At the PBEsol level, C15 Laves phase V₂Ta (ε_[111] = -0.8%, uniaxial) shows a cell length a of 7.049 Å, a density of 10.73 g/cm³, a ⟨dNN⟩ of 2.624 Å, a shortest Ta nearest-neighbour distance of 2.907 Å, a largest Ta–ligand distance in the first coordination shell of 3.059 Å and an average lateral strain of 0.342 %. As measured, unstrained V2Ta (MgCu2 type, Fd-3m) has a = 7.16 Å (neutron diffraction).

According to LDA, TiS₂ (space group #164) (in the unit cell of SnS₂) has a calculated smallest valence-to-conduction band gap at the same k-point of 0.185 eV.

According to HSE06@PBE, ordered Mg₀.₅Cd₀.₅F₂ (space group #65) (+1% equibiaxial strain in (001)) has a calculated smallest valence-to-conduction band gap at the same k-point of 6.474 eV.

According to PET-OMat-S (machine-learned potential), Ru₂Y₂GeSi (space group #31) (ε_[100] = +0.5%, uniaxial) has a V/N of 18.5 Å^3/atom.

At the vdW-DF-cx level, Co₃Mn₃Ge₂ (space group #38) shows a DOS near EF (about ±0.2 eV) of 1.142 states/eV per atom, a spin polarization around the Fermi energy of -9.00 % and a maximum local spin moment of 1.854 μ_B.

At the GFN1-xTB (tight binding) level, GeSi₂N₄ (space group #6) (+1% (100) biaxial strain, out-of-plane dimension fixed) shows a calculated band gap of 3.73 eV.

According to PBE, wurtzite AlAs (space group #186) (in the unit cell of GaAs) has a calculated band gap of 1.76 eV. In experiments on unstrained AlAs (F-43m), the band gap is 2.16 eV (298 K).

At the PBEsol level, Cr4MnFeB4 (space group P4/m) (+0.75% uniaxial strain along [001]) shows a calculated band gap of 0.00 eV.